Simulation summary

We ran PBE on Cd2CuO3 (Immm) (ε_biax = -0.5% in the (100) plane) and found that its density of states within about 0.2 eV of the Fermi level is 0.136 states/eV per atom.